When TiSiO$_4$ (Cmmm, orthorhombic) is calculated with PBEsol, the electron effective mass m* is 0.82 m₀.